Ruddlesden-Popper Sr5Ti4O13 with 2 La for Sr and 2 Na for Sr in 2 formula units, lowest arrangement found, stress-free, space group P1, the ideal Ruddlesden-Popper cell's axes a ≤ b, single domain at 0 K and fixed strain
functional: DFT (LDA)
remark: the same calculation in r2SCAN+rVV10 missed its lab check; the cell is polar, so this may be a frozen ferroelectric's response
minimum principal static relative permittivity: 24.5
principal static dielectric constant ε_2 (ε_1 ≤ ε_2 ≤ ε_3): 98.0
largest principal zero-frequency dielectric constant: 114

a (110) superlattice of perovskite SrTiO3 and SrZrO3, 3 and 1 cation planes in turn, stress-free, space group P21, pseudocubic axes a ≤ b, single domain at 0 K and fixed strain
functional: r2SCAN+rVV10 with PBEsol's Born charges and ε∞
remark: this method missed its lab check; the cell is polar, so this may be a frozen ferroelectric's response; omits the quantum motion that keeps real SrTiO3 non-polar
minimum principal static relative permittivity: 38.3
principal static dielectric constant ε_2 (ε_1 ≤ ε_2 ≤ ε_3): 85.4
largest principal zero-frequency dielectric constant: 131

rock-salt MgO supercell with 6 of its 16 Mg atoms replaced by Be, one quasi-random cell, stress-free, space group P1, pseudocubic axes a ≤ b ≤ c, single domain at 0 K and fixed strain
functional: DFT (LDA)
remark: the same calculation in r2SCAN+rVV10 missed its lab check; the rock-salt cell is probably only metastable; the rock-salt cell is far from its ideal form; r2SCAN+rVV10 misses the rise in permittivity seen in real (Be,Mg)O films
minimum principal static relative permittivity: 6.41
principal static dielectric constant ε_2 (ε_1 ≤ ε_2 ≤ ε_3): 7.79

Nd/Al co-doped CaTiO3 perovskite (4 Nd replacing Ca and 4 Al replacing Ti per 8 f.u.), one quasi-random cell, stress-free, space group P1, pseudocubic axes a ≤ b ≤ c, single domain at 0 K and fixed strain
functional: r2SCAN+rVV10 with PBEsol's Born charges and ε∞
remark: this method missed its lab check; the perovskite cell's tilts and polarity may come from its cation order; the cell is polar, so this may be a frozen ferroelectric's response; r2SCAN+rVV10 overestimates undoped CaTiO3's permittivity
minimum principal static relative permittivity: 32.1
principal static dielectric constant ε_2 (ε_1 ≤ ε_2 ≤ ε_3): 40.9
largest principal zero-frequency dielectric constant: 42.4

(110) superlattice composed of the perovskites CaTiO3 and CaZrO3, 1 and 1 cation planes in turn, stress-free, space group P21/c, pseudocubic axes a ≤ b, single domain at 0 K and fixed strain
functional: DFT (LDA)
remark: the same calculation in r2SCAN+rVV10 missed its lab check; r2SCAN+rVV10 overestimates undoped CaTiO3's permittivity
minimum principal static relative permittivity: 26.6
principal static dielectric constant ε_2 (ε_1 ≤ ε_2 ≤ ε_3): 34.7
largest principal zero-frequency dielectric constant: 37.0

a (110) superlattice of rock-salt MgO and ZnO, 2 and 2 cation planes in turn, stress-free, space group Pmmn, pseudocubic axes a ≤ b, single domain at 0 K and fixed strain
functional: DFT-PBEsol
remark: not checked against measurements; r2SCAN+rVV10 misses the rise in permittivity seen in real (Be,Mg)O films
minimum principal static relative permittivity: 14.9
principal static dielectric constant ε_2 (ε_1 ≤ ε_2 ≤ ε_3): 16.0
largest principal zero-frequency dielectric constant: 18.0

(110) superlattice composed of the perovskites BaTiO3 and BaZrO3, 3 and 1 cation planes in turn, stress-free, space group Pmm2, pseudocubic axes a ≤ b, single domain at 0 K and fixed strain
functional: r2SCAN+rVV10 with PBEsol's Born charges and ε∞
remark: this method missed its lab check; the cell is polar, so this may be a frozen ferroelectric's response
minimum principal static relative permittivity: 22.9
principal static dielectric constant ε_2 (ε_1 ≤ ε_2 ≤ ε_3): 145
largest principal zero-frequency dielectric constant: 224

Ruddlesden-Popper phase Ba5Ti4O13, stress-free, space group Fmm2, the ideal Ruddlesden-Popper cell's axes a ≤ b, single domain at 0 K and fixed strain
functional: r2SCAN+rVV10 with PBEsol's Born charges and ε∞
remark: this method missed its lab check; functionals disagree over twofold along one direction; the cell is polar, so this may be a frozen ferroelectric's response
minimum principal static relative permittivity: 34.7
principal static dielectric constant ε_2 (ε_1 ≤ ε_2 ≤ ε_3): 49.6
largest principal zero-frequency dielectric constant: 55.7

La/Al co-doped BaTiO3 perovskite (4 La replacing Ba and 4 Al replacing Ti per 8 f.u.), one quasi-random cell, stress-free, space group Cc, pseudocubic axes a ≤ b ≤ c, single domain at 0 K and fixed strain
functional: DFT (LDA)
remark: the same calculation in r2SCAN+rVV10 missed its lab check
minimum principal static relative permittivity: 49.6
principal static dielectric constant ε_2 (ε_1 ≤ ε_2 ≤ ε_3): 54.7
largest principal zero-frequency dielectric constant: 81.9

Sr-site-substituted SrTiO3 in the perovskite structure (4 Ba per 8 f.u.), one quasi-random cell, (110) film at 0% biaxial strain, space group Cc, pseudocubic axes a ≤ b, single domain at 0 K and fixed strain
functional: DFT-PBEsol
remark: the same calculation in r2SCAN+rVV10 missed its lab check; functionals disagree over twofold along one direction; for one orientation of the dopants; the cell is polar, so this may be a frozen ferroelectric's response; omits the quantum motion that keeps real SrTiO3 non-polar
minimum principal static relative permittivity: 62.0
principal static dielectric constant ε_2 (ε_1 ≤ ε_2 ≤ ε_3): 132
largest principal zero-frequency dielectric constant: 133

perovskite (CaTiO3)_8 cell with 1 H inserted interstitially and In occupying 1 of the Ti positions, lowest arrangement found, stress-free, space group P1, pseudocubic axes a ≤ b ≤ c, single domain at 0 K and fixed strain
functional: r2SCAN+rVV10 with PBEsol's Born charges and ε∞
remark: this method missed its lab check; the cell is polar, so this may be a frozen ferroelectric's response; r2SCAN+rVV10 overestimates undoped CaTiO3's permittivity
minimum principal static relative permittivity: 49.4
principal static dielectric constant ε_2 (ε_1 ≤ ε_2 ≤ ε_3): 70.4
largest principal zero-frequency dielectric constant: 215

perovskite BaTiO3 with 4 K for Ba and 4 Nb for Ti in 8 formula units, one quasi-random cell, stress-free, space group Cc, pseudocubic axes a ≤ b ≤ c, single domain at 0 K and fixed strain
functional: DFT-PBEsol
remark: the same calculation in r2SCAN+rVV10 missed its lab check; the cell is polar, so this may be a frozen ferroelectric's response
minimum principal static relative permittivity: 138
principal static dielectric constant ε_2 (ε_1 ≤ ε_2 ≤ ε_3): 156
largest principal zero-frequency dielectric constant: 161

perovskite SrZrO3 with 1 Sc and 1 Ta both substituting for Zr per 8 formula units, lowest arrangement found, stress-free, space group P-1, pseudocubic axes a ≤ b ≤ c, single domain at 0 K and fixed strain
functional: r2SCAN+rVV10 with PBEsol's Born charges and ε∞
remark: this method missed its lab check
minimum principal static relative permittivity: 33.5
principal static dielectric constant ε_2 (ε_1 ≤ ε_2 ≤ ε_3): 35.0
largest principal zero-frequency dielectric constant: 39.0